Task: estimate the r2SCAN meta-GGA result for Ba2Cu2O5 in Pna2_1, #33.
Answer: strongest infrared line 619 cm-1, strongest infrared line's intensity 892 km/mol, total infrared intensity 3841 km/mol and highest polar longitudinal frequency 683 cm-1

Task: estimate the r2SCAN+U and HSE06 result for LuCrO4 in I4_122, #98.
Answer: strongest infrared line 777 cm-1, strongest infrared line's intensity 2267 km/mol, total infrared intensity 5700 km/mol and highest polar longitudinal frequency 948 cm-1

Q: What does r2SCAN meta-GGA give for potassium heptafluoroprotactinate(V) (K2PaF7) in C2/c, #15?
A: The strongest infrared line is 410 cm-1, the strongest infrared line's intensity is 581 km/mol, the total infrared intensity is 2642 km/mol and the highest polar longitudinal frequency is 543 cm-1.

Task: estimate the r2SCAN meta-GGA result for BaMg2Sn2O7 in I4/mmm, #139.
Answer: strongest infrared line 442 cm-1, strongest infrared line's intensity 2199 km/mol, total infrared intensity 8674 km/mol and highest polar longitudinal frequency 776 cm-1

Q: What does r2SCAN meta-GGA give for Na5Ho4Si4O16F in I-4, #82?
A: The strongest infrared line is 934 cm-1, the strongest infrared line's intensity is 3132 km/mol, the total infrared intensity is 17383 km/mol and the highest polar longitudinal frequency is 1040 cm-1.

Task: estimate the r2SCAN+U and HSE06 result for ZnFeSi2O6 in C2/c, #15.
Answer: strongest infrared line 884 cm-1, strongest infrared line's intensity 1473 km/mol, total infrared intensity 6996 km/mol and highest polar longitudinal frequency 1132 cm-1

Q: What does r2SCAN meta-GGA give for Ag5BiF8 in I-4m2?
A: The strongest infrared line is 181 cm-1, the strongest infrared line's intensity is 1150 km/mol, the total infrared intensity is 3512 km/mol and the highest polar longitudinal frequency is 339 cm-1.

Task: estimate the r2SCAN meta-GGA result for KTeOF3 in P4_2/n, #86.
Answer: strongest infrared line 374 cm-1, strongest infrared line's intensity 313 km/mol, total infrared intensity 1918 km/mol and highest polar longitudinal frequency 708 cm-1

Task: estimate the r2SCAN+rVV10 and r2SCAN result for MgBeTe2 in I-42d, #122.
Answer: strongest infrared line 430 cm-1, strongest infrared line's intensity 414 km/mol, total infrared intensity 1451 km/mol and highest polar longitudinal frequency 453 cm-1

Q: What does r2SCAN+rVV10 and r2SCAN give for MgSb4Se7 in P-3m1?
A: The strongest infrared line is 64 cm-1, the strongest infrared line's intensity is 3247 km/mol, the total infrared intensity is 8495 km/mol and the highest polar longitudinal frequency is 280 cm-1.

Task: estimate the r2SCAN+U and HSE06 result for FeInF6 in R-3, #148.
Answer: strongest infrared line 508 cm-1, strongest infrared line's intensity 1041 km/mol, total infrared intensity 2601 km/mol and highest polar longitudinal frequency 638 cm-1

Task: estimate the r2SCAN meta-GGA result for β-tricalcium dinitride.
Answer: strongest infrared line 327 cm-1, strongest infrared line's intensity 2064 km/mol, total infrared intensity 4894 km/mol and highest polar longitudinal frequency 522 cm-1

Q: What does r2SCAN+U and HSE06 give for ZnCr2SnO6 in R3, #146?
A: The strongest infrared line is 496 cm-1, the strongest infrared line's intensity is 2583 km/mol, the total infrared intensity is 7574 km/mol and the highest polar longitudinal frequency is 714 cm-1.

Q: What does r2SCAN+rVV10 and r2SCAN give for K3InP2 in Ibam, #72?
A: The strongest infrared line is 207 cm-1, the strongest infrared line's intensity is 776 km/mol, the total infrared intensity is 1807 km/mol and the highest polar longitudinal frequency is 286 cm-1.

Task: estimate the r2SCAN meta-GGA result for Sr5Ca3Si4 in Pm, #6.
Answer: strongest infrared line 200 cm-1, strongest infrared line's intensity 1211 km/mol, total infrared intensity 7854 km/mol and highest polar longitudinal frequency 271 cm-1

Q: What does r2SCAN+rVV10 and r2SCAN give for yellow-phase RbSnI3 in Pnma?
A: The strongest infrared line is 47 cm-1, the strongest infrared line's intensity is 228 km/mol, the total infrared intensity is 617 km/mol and the highest polar longitudinal frequency is 146 cm-1.